Calculated properties

| Crystal | Space group | Method | Enthalpy of formation [eV/atom] |
|---|---|---|---|
| TaUSrO6 | P-31c | r2SCAN+U | -3.42 |
| ordered Sc3.5In1.5N | Cmmm | r²SCAN | -1.12 |
| Hf3SrAs4 | P6_3/mmc | r²SCAN | -1.19 |
| Ba2Pd4AuIn3 | P-4m2 | r²SCAN | -0.64 |
| CsLiZrS3 | Cmcm | r²SCAN | -1.74 |
| Co2RuGa4 | I4/mmm | r²SCAN | -0.21 |
| ZnCuPdHf | F-43m | r²SCAN | -0.41 |
| CsPuF5 | C2/c | r2SCAN+U | -3.61 |
| SrNi4Ga8 | I4/mmm | r²SCAN | -0.35 |
| NaLiRhCl6 | P-31c | r²SCAN | -1.28 |
| AuLa4Br5 | C2/m | r2SCAN+rVV10 | -1.71 |
| ordered Zr0.5Ti0.5Te2 | C2/m | r2SCAN+rVV10 | -0.93 |
| ZnRh4Mn3 | Pmmm | r²SCAN | -0.44 |
| PmLaO2Cl2 | P4mm | r²SCAN | -3.46 |
| Sn3NiSr | Cmmm | r²SCAN | -0.44 |
| Ba6SbS4 | Cmcm | r2SCAN+rVV10 | -2.06 |
| Cs4HClF2 | P2/m | r2SCAN+rVV10 | -2.08 |
| Pd2MnSc | P4/mmm | r²SCAN | -0.71 |
| InCo2Ti3 | P4/mmm | r²SCAN | -0.32 |
| InHg2CsBr8 | P-1 | r2SCAN+rVV10 | -0.95 |
| Co8Cu | I4/mmm | r²SCAN | 0.05 |
| AuCuBa4 | P2_1/c | r²SCAN | -0.25 |
| Ni2HfB2 | I4/mmm | r²SCAN | -0.68 |
| Pt2Ca2Si3 | Cmcm | r²SCAN | -0.85 |